{"formula": "CdSiGeO5", "sg": "C2/c", "xc": "DFT-HSE06", "E_f [eV per atom]": -1.93}
{"formula": "LaCuS2", "sg": "R-3m", "xc": "vdW-DF3-opt2", "E_f [eV per atom]": -1.42}